LDA predicts that trigonal Co2NiSi6 [P-3m1] has a DOS near E_F (about ±0.4 eV) of 0.229 states/eV per atom.